{"formula": "Ru2CoNi", "sg": "Pmmm", "case": "(110) surface, 8.4 Å film", "xc": "DFT-PBEsol", "remark": "doubtful", "magnetization M [μB/atom]": 0.31}